Calculated properties

According to r2SCAN meta-GGA, Heusler InNi2Sc has a net magnetization of 0.00 μB per atom.
At the DFT (PBE) level, the (110) cubic PbPd3 surface (Pm-3m, no. 221) shows a surface energy per unit area of 1.13 J/m^2.
According to HSE06 hybrid DFT, tetragonal AgBa2InTe4 (I-42m, no. 121) has a calculated band gap of 1.76 eV.
At the r2SCAN meta-GGA level, tetragonal MnRhSi2Sr2 (P-4m2, no. 115) shows a net magnetization of 0.46 μB per atom.
According to PBEsol against the same structure, tetragonal Lu2Pd (I4/mmm, no. 139) (compare: structure) has an E − E_ref (PBEsol, ref: lower-energy structure in the trial report) of 81 meV/atom.
At the r2SCAN meta-GGA level, tetragonal OsP3Rh5 (I-4m2, no. 119) shows a formation energy per atom of -0.68 eV atom⁻¹.
At the r2SCAN meta-GGA level, monoclinic S4SiSr2 (P21/m, no. 11) shows a net magnetization of 0.00 μB per atom.
According to r2SCAN meta-GGA, trigonal HfIr2Pt (P-3m1, no. 164) has a formation energy per atom of -0.97 eV atom⁻¹.
At the r2SCAN+rVV10 level, the (111) monoclinic Cd2O3Rb2 surface (C2/m, no. 12) shows an IP of 4.00 eV.
At the LDA level, the type-B NiSi2/Si interface with Pt first and a doping concentration of 3 × 10²⁰ cm⁻³ shows a ΦBn of 0.349 eV, an ideal work of adhesion of 2.39 J/m^2, a depth of the electron chemical potential in the slab's own bands of 0.00 eV, a decimal logarithm of the specific contact resistivity ρc on the n-doped semiconductor of -9.06 Ω cm² and a log₁₀ ρc,p of -9.05 Ω cm².
At the r2SCAN-D4 level, ATO-type AlPO4 with Ge and a proton shows a −ΔE_ads(NH3) of 119 kJ mol⁻¹, a −ΔE_ads(H2O) of 66.3 kJ mol⁻¹ and a −ΔE_ads(PH3) of 55.0 kJ mol⁻¹.
According to r2SCAN meta-GGA, orthorhombic In2LaPd (Cmcm, no. 63) has a density of 8.27 g/cm3, an energy relative to the most stable decomposition products of 5 meV/atom, a cohesive energy (E_coh) of 3.98 eV atom⁻¹ and a total DOS at the Fermi energy of 0.79 per eV per atom.